At the DFT-PBEsol level, rhombohedral La8As5S3 (R-3m, No. 166) shows a single-crystal elastic constant C33 of 113.1 GPa, a single-crystal elastic constant C44 of 63.99 GPa, a Poisson's ratio (Hill) of 0.260, an isotropic aggregate V_P of 4.735 km s⁻¹, a S-wave velocity of the polycrystalline material of 2.698 km s⁻¹ and an elastic-constant Debye temperature T_D of 297.5 K.